Computed values

Crystal	Symmetry	Case	Theory	Remark	Result
gas-phase dissociative ionization e⁻ + C3F8 → n-C3F7⁺ + F + 2 e⁻	-	parent molecule: octafluoropropane	ωB97M-V//ωB97X-D3(BJ)	-	minimum energy thermochemically required for the reaction at 0 K 14.37 eV
cubic BN	-	Zn substituting for B, lowest-energy configuration for each charge state	hybrid DFT (HSE06)	not checked against measurements	change in defect formation energy at -1.5% volumetric strain under hydrostatic deformation, charge state -1, Fermi level at the VBM 381 meV; change in defect formation energy at +1.5% volumetric strain under hydrostatic deformation, charge state -1, Fermi level at the VBM -372 meV; formation energy relative to the unstrained crystal at -2% biaxial strain in the (001) plane, most stable orientation, defect charge -1, Fermi energy at the valence band edge 678 meV; formation energy relative to the unstrained crystal at +2% biaxial strain in the (001) plane, most stable orientation, defect charge -1, Fermi energy at the valence band edge -962 meV; change in defect formation energy at -1% strain under uniaxial stress along [110] for charge state -1, most favorable orientation, Fermi level at the VBM 143 meV; change in defect formation energy at +1% strain under uniaxial stress along [110] for charge state -1, most favorable orientation, Fermi level at the VBM -245 meV
quartz (SiO₂)	P3₂21, no. 154	complex of Si-site P and O-site N (P_Si–N_O), energetically preferred configuration in each charge state	DD-r²SCAN	not checked against measurements	relaxation volume ΔV_rel of the 0 charge state -4.8 Å³; biaxial strain coefficient of the formation energy, (001) plane, tensile strain positive, charge state q = 0 18 meV/%; strain sensitivity of the defect formation energy under [100] uniaxial tensile stress, signed minimum over orientations (q = 0) -2 meV/%; rate of change of the formation energy with uniaxial-stress tensile strain along [100], q = 0, highest value over orientations 21 meV/%
CdAg	Pm3̄m, no. 221	r2SCAN lattice parameters and atomic positions	r²SCAN + Boltzmann transport with a constant mean free path	this method missed its lab check; the lattice has imaginary phonons at 295 K in one or more functionals; the mean Hall coefficient's sign depends on the scattering that is assumed	ordinary R_H (295 K, B → 0) 0.521 ×10⁻¹⁰ m³/C